{"compound": "orthorhombic Mn2FeO3", "space_group": "Cmcm, #63", "method": "r2SCAN+U", "volume per atom [Å³/atom]": 12.4}
{"compound": "LiAlAs2", "space_group": "Pca21", "system": "(211) surface", "method": "r²SCAN", "γ_surf [J m-2]": 0.54}
{"compound": "NaSH", "space_group": "P4/nmm", "method": "HSE06 with spin-orbit coupling where it matters, at 300 K", "HSE06 density-of-states hole mass mdh [m_e]": 4.05}
{"compound": "CaSn4Te5", "space_group": "P4/nmm", "method": "r2SCAN+rVV10", "net magnetization [μB/atom]": 0.00}
{"compound": "tetragonal AgCu2AsS4", "space_group": "I-42m, #121", "method": "strained cells' levels (r2SCAN, without spin-orbit coupling)", "deformation potential Ξ of the conduction band [eV]": 6.1}
{"compound": "monoclinic MgP3Te", "space_group": "P21, #4", "method": "r2SCAN+rVV10", "volume per atom [Å³/atom]": 26.3}
{"compound": "rhombohedral NaBe2AlO4", "space_group": "R-3m, #166", "method": "r²SCAN", "formation energy [eV per atom]": -2.83}
{"compound": "YbMg8V3O12", "space_group": "P-3m1", "method": "r2SCAN+U", "formation energy [eV per atom]": -2.81}
{"compound": "triclinic Mg4P6N12Te", "space_group": "P1, #1", "system": "(1-10) face", "method": "r²SCAN", "γ_surf [J m-2]": 1.22}
{"compound": "tetragonal pentaniobium trisilicide", "space_group": "I4/mcm, #140", "system": "spin-orbit: if heavy", "method": "r2SCAN with the coupling to phonons", "r2SCAN electronic specific heat coefficient γ, including any spin-orbit correction [mJ/(mol K²)]": 8.93}
{"compound": "tetragonal Na4Bi3", "space_group": "I4/mmm, #139", "method": "r²SCAN", "optical transmission window width above the lowest-energy plasmon [eV]": 0.00, "hyperbolic bandwidth [eV]": 0.24, "chroma √(a*² + b*²)": 4, "L* value": 88, "red–green coordinate a*": -2, "b* (yellowness/blueness)": 3}
{"compound": "PbAl2Te4", "space_group": "I422", "method": "r2SCAN+rVV10", "formation energy [eV per atom]": -0.49}
{"compound": "Ga2SbP", "space_group": "I-42d", "method": "r2SCAN+rVV10", "bulk modulus B0 [GPa]": 71}
{"compound": "trigonal Mn3Ni2Rh", "space_group": "P-3m1, #164", "method": "r²SCAN", "volume per atom [Å³/atom]": 13.0}
{"compound": "monoclinic Fe3Ir2TeS12", "space_group": "P21/m, #11", "method": "r²SCAN", "ρ_calc [g/cm^3]": 5.94, "energy relative to competing phases [meV per atom]": 33, "cohesion energy [eV per atom]": 4.07}
{"compound": "triclinic Lu4Sc9Si2S11", "space_group": "P-1, #2", "system": "wavelength: 555, thickness: 200", "method": "r²SCAN", "minimum plasma energy over polarizations [eV]": 4.17, "ratio of the second-largest to the largest principal plasma energy": 0.96, "optical transmission window width above the lowest-energy plasmon [eV]": 0.00, "555 nm reflectivity [%]": 21, "quasi-static Q_LSPR (−ε1/ε2) at 555 nm": 0.00, "L* value": 54}
{"compound": "tetragonal CuBe2AlTe4", "space_group": "I-4, #82", "method": "r2SCAN+rVV10", "formation energy [eV per atom]": -0.42}
{"compound": "Zr5Mo", "space_group": "C2/m", "system": "spin-orbit: if heavy", "method": "r2SCAN with the coupling to phonons", "r2SCAN electronic specific heat coefficient γ, including any spin-orbit correction [mJ/(mol K²)]": 30.58}
{"compound": "tetragonal Sr21Nd6O26", "space_group": "I4/mmm, #139", "method": "r²SCAN", "remark": "4f moments left out", "net magnetization [μB/atom]": 0.00}
{"compound": "RbAlV3O8", "space_group": "Cm", "method": "r2SCAN+U", "volume per atom [Å³/atom]": 11.0}
{"compound": "monoclinic Sc2Sn3Te6", "space_group": "C2/m, #12", "method": "r2SCAN+rVV10", "volume per atom [Å³/atom]": 31.7}
{"compound": "orthorhombic BeAlCrSe4", "space_group": "Imma, #74", "method": "r²SCAN", "bulk modulus B0 [GPa]": 81}
{"compound": "TlAgZn2As2Se6", "space_group": "I222", "method": "r²SCAN", "volume per atom [Å³/atom]": 26.1}
{"compound": "monoclinic Al4SiO8", "space_group": "C2/m, #12", "method": "r²SCAN", "ρ_calc [g/cm^3]": 3.55, "energy relative to competing phases [meV per atom]": 61, "cohesion energy [eV per atom]": 6.40, "observed": "Al4SiO8 (mullite): density = 3.05 g/cm³ (white fused mullite, 75.6% Al2O3)"}
{"compound": "tetragonal silicon ditelluride", "space_group": "I-42d, #122", "system": "carriers: electrons", "method": "a model fitted to full electron-phonon transport (PBEsol, on bands fitted to HSE06's, with spin-orbit coupling)", "optimal orientation-averaged n-type S²σ from a model fitted to full e-ph matrix elements [μW/(cm K²)]": 6.2}
{"compound": "orthorhombic LiGaAl2O5", "space_group": "Ima2, #46", "method": "r²SCAN", "ρ_calc [g/cm^3]": 3.73, "energy relative to competing phases [meV per atom]": 154, "cohesion energy [eV per atom]": 5.55}
{"compound": "hexagonal titanium dibromide", "space_group": "P63/mmc, #194", "method": "optB86b-vdW", "volume per atom [Å³/atom]": 22.6}
{"compound": "cubic Sr2AlVO6", "space_group": "Fm-3m, #225", "system": "temperature: 300, grain: 20", "method": "Boltzmann equation in PET-MAD, on a structure that the potential relaxed and DFT didn't", "relative weight of the Wigner coherence term in κ_lat at 300 K (BTE with an ML interatomic potential) [%]": 7.07, "Γ_4ph/Γ_total of heat-carrying modes (300 K, BTE, ML potential) [%]": 6.0, "phonon mean free path at 50% cumulative lattice thermal conductivity at 300 K (BTE, machine-learning potential) [nm]": 19.2, "lattice thermal conductivity along the a axis at 300 K from the Boltzmann transport equation with a machine learning interatomic potential [W/m-K]": 9.93, "lattice contribution to the thermal conductivity along b at 300 K (Boltzmann transport, ML interatomic potential) [W/m-K]": 9.93, "κL along c at 300 K (MLIP-BTE) [W/m-K]": 9.93}
{"compound": "tetragonal RbHg4", "space_group": "I4/mmm, #139", "method": "r²SCAN", "formation energy [eV per atom]": -0.22}
{"compound": "cubic TaB12", "space_group": "Fm-3m, #225", "method": "r²SCAN", "bulk modulus B0 [GPa]": 249}
{"compound": "monoclinic Lu2Sc4SiS5", "space_group": "Cm, #8", "method": "r²SCAN", "G-modulus [GPa]": 61, "elastic modulus [GPa]": 151}
{"compound": "Ni3In2Ga", "space_group": "P-6m2", "method": "a learned potential, on a structure that the potential relaxed and DFT didn't", "MLIP-relaxed volume (no DFT relaxation) [Å³/atom]": 15.94, "ΔEf with both energy and relaxation from an ML potential instead of DFT [eV per atom]": -0.294, "ML-potential decomposition energy (negative if stable, structure relaxed by the potential and not by DFT) [meV per atom]": 40}